r2SCAN gives a neutral P vacancy in YRh5SnP2 (P4/mmm) (36-atom cell) a mean outward shift of the defect site's first shell of neighbours of -0.032 Å and a largest shift of a host atom of 0.111 Å.
r2SCAN predicts that the neutral yttrium vacancy in MgY₂Sn₉ (P4/mmm) (24-atom cell) has a mean outward shift of the defect site's first shell of neighbours of -0.104 Å and a largest shift of a host atom of 0.316 Å.
PBEsol gives a neutral F vacancy in NbGaF6 (R-3) (32-atom cell) a mean outward shift of the defect site's first shell of neighbours of 0.971 Å and a largest shift of a host atom of 1.949 Å.
r2SCAN predicts that the neutral lanthanum vacancy in LaYCu₂O₂Te₂ (P4mm) (32-atom cell) has a mean outward shift of the defect site's first shell of neighbours of 0.185 Å and a largest shift of a host atom of 0.186 Å.
r2SCAN gives the neutral titanium vacancy (next to 6 Ag and 8 Ti) in Ti₃Ag₄ (I4/mmm) (35-atom cell) (remark: doubtful) a mean outward shift of the defect site's first shell of neighbours of -0.037 Å and a largest shift of a host atom of 0.231 Å.
PBEsol predicts that a neutral Yb vacancy in LiYbW2O8 (P2/c) (48-atom cell) has a mean outward shift of the defect site's first shell of neighbours of -0.061 Å and a largest shift of a host atom of 0.883 Å.
r2SCAN predicts that a neutral Zn vacancy in Zr3Pd3Zn2Al (Amm2) (27-atom cell) has a mean outward shift of the defect site's first shell of neighbours of -0.136 Å and a largest shift of a host atom of 0.271 Å.
r2SCAN gives the neutral gallium vacancy (8-fold site) in Sc₅PdGa₄ (P4/mmm) (40-atom cell) a mean outward shift of the defect site's first shell of neighbours of -0.063 Å and a largest shift of a host atom of 0.091 Å.
r2SCAN gives the neutral molybdenum vacancy in TaWMo₂ (P4/mmm) (32-atom cell) a mean outward shift of the defect site's first shell of neighbours of -0.026 Å and a largest shift of a host atom of 0.057 Å.
r2SCAN gives a neutral Si vacancy (site 1 of 2) in MgRh2Zn3Si2 (P3m1) (32-atom cell) (remark: doubtful: the result may have an error that comes from the set-up or the analysis) a mean outward shift of the defect site's first shell of neighbours of 0.010 Å.
r2SCAN gives the neutral copper vacancy in Ir₄CuGa₃ (I4/mmm) (32-atom cell) a mean outward shift of the defect site's first shell of neighbours of -0.033 Å and a largest shift of a host atom of 0.065 Å.
r2SCAN predicts that the neutral magnesium vacancy (next to 7 Cu, 1 Ir and 6 Mg) in Mg₃IrCu₂ (P3̄m1) (48-atom cell) (remark: doubtful: the result may have an error that comes from the set-up or the analysis) has a mean outward shift of the defect site's first shell of neighbours of -0.271 Å.
r2SCAN predicts that the neutral selenium vacancy (next to 1 Mn and 3 Sb) in MnSb₄Se₇ (C2/m) (36-atom cell) (remark: not the ground state) has a mean outward shift of the defect site's first shell of neighbours of -0.112 Å and a largest shift of a host atom of 0.466 Å.
r²SCAN+rVV10 predicts that the neutral molybdenum vacancy (site 1 of 2) in Ta₂Mo₂Se₅Te₃ (P1) (24-atom cell) has a mean outward shift of the defect site's first shell of neighbours of 0.018 Å and a largest shift of a host atom of 0.595 Å.
r2SCAN gives the neutral nitrogen vacancy (site 1 of 3) in In₅N₃P₂ (R3m) (30-atom cell) a mean outward shift of the defect site's first shell of neighbours of 0.034 Å and a largest shift of a host atom of 0.184 Å.
r2SCAN gives the neutral carbon vacancy (site 3 of 5) in Ti₂Zr₂MoC₅ (R3m) (40-atom cell) a mean outward shift of the defect site's first shell of neighbours of 0.083 Å and a largest shift of a host atom of 0.136 Å.
r2SCAN predicts that the neutral gold vacancy (site 2 of 2) in PdAu₆Sn (P6̄m2) (24-atom cell) has a mean outward shift of the defect site's first shell of neighbours of -0.056 Å and a largest shift of a host atom of 0.170 Å.
r2SCAN gives neutral indium on the phosphorus site in In₂Al₂N₃P (Pm) (32-atom cell) a mean outward shift of the defect site's first shell of neighbours of -0.030 Å and a largest shift of a host atom of 1.111 Å.
PBEsol predicts that the neutral titanium vacancy (site 6 of 7) in WTi₇Si₅Ge₃ (Pm) (32-atom cell) has a mean outward shift of the defect site's first shell of neighbours of -0.049 Å and a largest shift of a host atom of 0.203 Å.
r2SCAN predicts that the neutral copper vacancy in YCu₃Al₂ (P6/mmm) (36-atom cell) has a mean outward shift of the defect site's first shell of neighbours of 0.011 Å and a largest shift of a host atom of 0.103 Å.
r2SCAN predicts that a neutral Ge vacancy in La8Ge3AsTe4 (R-3m) (32-atom cell) has a mean outward shift of the defect site's first shell of neighbours of 0.065 Å and a largest shift of a host atom of 0.077 Å.
PBEsol gives the neutral terbium vacancy in TbFe₂Si₂ (I4/mmm) (25-atom cell) (remark: not the ground state) a mean outward shift of the defect site's first shell of neighbours of -0.002 Å and a largest shift of a host atom of 0.026 Å.
r2SCAN predicts that the neutral chlorine vacancy in tetragonal YOCl (24-atom cell) has a mean outward shift of the defect site's first shell of neighbours of -0.032 Å and a largest shift of a host atom of 0.156 Å.
r2SCAN predicts that the neutral nitrogen vacancy in Ti₆NO (R3̄) (32-atom cell) has a mean outward shift of the defect site's first shell of neighbours of 0.006 Å and a largest shift of a host atom of 0.061 Å.